We ran GGA-PBEsol on a substitutional indium impurity (In_Mo) in bcc molybdenum (remark: this method missed its lab check) and found that its hydrostatic strain-induced shift in formation energy at ΔV/V = -1.5% is 96 meV, its hydrostatic strain-induced shift in formation energy at ΔV/V = +1.5% is -98 meV, its ΔEf at -2% biaxial strain in the (110) plane is 145 meV, its ΔEf at +2% biaxial strain in the (110) plane is -139 meV, its strain-induced shift in formation energy, uniaxial stress along [100], ε = -1% is 27 meV and its strain-induced shift in formation energy, uniaxial stress along [100], ε = +1% is -36 meV.
When the reaction O-[C4H12NSi]* + Ru(dmpd)2 → O-Ru(dmpd)* + [C4H12NSi]dmpd (Ru(dmpd)2 = bis(2,4-dimethylpentadienyl)ruthenium) at a full inhibitor layer of bis(dimethylamino)dimethylsilane (bound by SiMe2(NMe2)2 + H* → SiC4H12N* + C2H7N; 2.1 per nm²) on amorphous SiO2 with 4.1 OH/nm² (1.45 nm² cell) is calculated with r²SCAN+rVV10 (remark: a spectator ligand has slipped on or left its metal; one patch of a glass that a learned potential made; the slab has a lower form), the Bader net atomic charge of the reacting O at the saddle point is -1.61 e, the Bader net atomic charge of the reacting Si at the saddle point is 3.00 e, the Bader net atomic charge of the reacting Ru at the saddle point is 0.79 e and the Bader net atomic charge of the reacting C at the saddle point is -0.43 e.